First-principles data

a-MoO3 (4.1 OH/nm², model of Mo native oxide) vs. a-SiO2 (4.1 OH/nm²), initial uptake of (1,3-cyclohexadiene)(p-cymene)ruthenium with no inhibitor, precursor at 10 Pa / transition-state theory on HSE06-D3(BJ)//r²SCAN+rVV10 (no better than guessing on published processes) (remark: r2SCAN+rVV10 missed its lab check on sticking probabilities; first steps on ideal surfaces, not a film's selectivity; one patch of a glass that a learned potential made; the limits are for a further step that takes 1 s or no time; the slab has a lower form; this approach missed its lab check on selectivity; uptake on SiO2 may be too low; uptake on oxidised Mo is rough) / lower limit of log10 of the uptake rate on oxidised Mo over that on SiO2 (150 °C): 1.0 / lower limit of log10 of the uptake rate on oxidised Mo over that on SiO2 (250 °C): -6.8 / lower limit of log10 of the uptake rate on oxidised Mo over that on SiO2 (350 °C): -5.9 / upper limit of log10 of the uptake rate on oxidised Mo over that on SiO2 (150 °C): 8.2 / upper limit of log10 of the uptake rate on oxidised Mo over that on SiO2 (250 °C): 10.5 / upper limit of log10 of the uptake rate on oxidised Mo over that on SiO2 (350 °C): 6.2